Computed values

According to rSCAN, dizirconium carbide (P-3m1) has a density of states within about 0.4 eV of the Fermi level of 0.740 states/eV per atom.

At the DFT-HSE06 level, Ca2Cu2BiSb (P-4m2) (2 + 2 superlattice) (remark: doubtful: it includes the strain energy of another functional's geometry) shows a formation energy of -0.66 eV per atom.

At the DFT-r2SCAN level, SnCdCuAgS4 (I-4) shows a density of 4.833 g/cm³, a mean distance to the nearest neighbour of 2.389 Å, a lattice constant a of 5.576 Å, a lattice constant c of 11.73 Å and a mean distance from S to its 4 nearest neighbours of 2.460 Å.

At the PET-MAD-S 1.6 (machine-learned potential) level, Rb2Pb2AsBi (P3m1) shows a formation energy of -0.42 eV per atom.

According to MACE-MPA-0 (machine-learned potential), ordered HfTe0.5Se0.5 (Pmc2_1) (remark: doubtful: it relaxed to a cell whose proportions differ from the given one's by over 8%) has an elastic Debye temperature of 219.7 K.

According to DFT-PBEsol, Mn2Rh2Co2AlGa (P-4m2) (1 + 1 superlattice) has a density of states within about 0.4 eV of the Fermi level of 0.603 states/eV per atom, a spin polarisation near the Fermi level of 68.93 %, a largest spin moment on one atom of 3.062 μB, a magnetocrystalline anisotropy (positive for an easy axis) of 0.002 meV/atom, a magnetocrystalline anisotropy per volume (positive for an easy axis) of 0.020 MJ/m³ and an orbital moment of the most magnetic element of 0.027 μB.

According to DFT-PBEsol, Sc3TiNiPt (P4/mmm) (1 + 1 superlattice) (remark: doubtful) has a calculated band gap of 0.00 eV.

At the DFT (LDA) level, NbTaHf2Si2 (Pma2) (superlattice with 1/1 periodicity) shows a density of states within about 0.4 eV of the Fermi level of 0.543 states/eV per atom.

According to HSE03, ZnCo2Mn2Hf (P-4m2) (superlattice with 2/2 periodicity) has a calculated band gap of 0.00 eV.

According to DFT-PBEsol, Ga4Se3STe2 (Cm) has a formation energy of -0.49 eV per atom.

At the optB88-vdW level, ordered Zr1.5Ti1.5Sn (P-6m2) (superlattice with 1/1 periodicity) shows a calculated band gap of 0.00 eV.

At the DFT-r2SCAN level, Ni3Cu3MoTa (P-6m2) (superlattice with 1/1 periodicity) shows a formation energy of 0.12 eV per atom.

At the DFT-PBEsol level, Bi2Sn2InTl (Pm) (superlattice with 2/2 periodicity) shows a calculated band gap of 0.00 eV.

According to DFT-r2SCAN, Al2Ga2N2PAs (Cm) (2 + 2 superlattice) has a reflectance at 589 nm of 23.37 %, a refractive index at 589 nm of 2.853, an extinction coefficient at 589 nm of 0.215, a refractive index at 193 nm of 2.421 and an extinction coefficient at 193 nm of 2.374.

At the DFT-PBEsol level, Pd2Ti2SiGe (Pmn2_1) (remark: doubtful: the average over energy may be far from the value at the Fermi level itself, and can even change the other way) shows a density of states within about 0.4 eV of the Fermi level of 0.459 states/eV per atom.

At the r²SCAN-L level, Ni2MnTa (I4/mmm) shows a density of states within about 0.4 eV of the Fermi level of 0.684 states/eV per atom, a spin polarisation near the Fermi level of -36.63 % and a largest spin moment on one atom of 2.492 μB.